First-principles data

B13C2 (R-3m) by r2SCAN -> mean atomic volume 7.4 Å³/atom
CuPt2S4 (P2/m) by r²SCANh -> mean atomic volume 17.9 Å³/atom